Calculations on La5NiAu2 in Pbam with DFT-r2SCAN yield a ΔH_f of -0.5 eV atom⁻¹.

With DFT-r2SCAN, we obtain for HfZrBiAs in No. 186 a ΔH_f of -0.9 eV atom⁻¹.

With r2SCAN+rVV10, we obtain for (ClF2)(BF4) in No. 14 a ΔH_f of -1.9 eV atom⁻¹. In the lab, (ClF2)(BF4) (phase not stated) shows a formation enthalpy of -333.3 kcal/mol, or -1.807 eV/atom (298 K).

With DFT-r2SCAN, we obtain for SrCa2YPd in No. 123 a ΔH_f of -0.3 eV atom⁻¹.

With DFT-r2SCAN, we obtain for CuF in No. 141 a ΔH_f of -1.1 eV atom⁻¹.

Calculations on MnNiP in No. 62 with DFT-r2SCAN yield a ΔH_f of -0.6 eV atom⁻¹.

With r2SCAN+rVV10, we obtain for Cs2LiAlCl6 in No. 164 a ΔH_f of -2.2 eV atom⁻¹.

Calculations on La2Ir3PdAs4 in P-4m2 with DFT-r2SCAN yield a ΔH_f of -0.9 eV atom⁻¹.

Calculations on Ni4Cu9Al11 in Cmmm with DFT-r2SCAN yield a ΔH_f of -0.3 eV atom⁻¹.

Calculations on Hf3RhGe3 in No. 12 with DFT-r2SCAN yield a ΔH_f of -0.8 eV atom⁻¹.

With DFT-r2SCAN, we obtain for CuAuAl4 in P4/mmm a ΔH_f of -0.3 eV atom⁻¹.

With DFT-r2SCAN, we obtain for SrMg2Zn2In2 in R-3m a ΔH_f of -0.3 eV atom⁻¹.